VPdPt2 in I4/mmm
functional: r²SCAN
abs(CQ) for Pd: 124 MHz
maximum palladium nuclear quadrupole resonance (NQR) frequency: 37.3 MHz

C8H10Cu2I3NO2 in P-1
functional: r2SCAN+rVV10 shifted to the HSE06 gap
theoretical onset–gap separation (E_onset − E_gap): 0.15 eV
optical absorption edge at 10 μm⁻¹ (direct transitions only): 4.58 eV
α at 589 nm (direct transitions only): 7.9 per μm
maximum theoretical PV efficiency for a 0.5-micrometer-thick absorber (direct absorption only): 23.4 %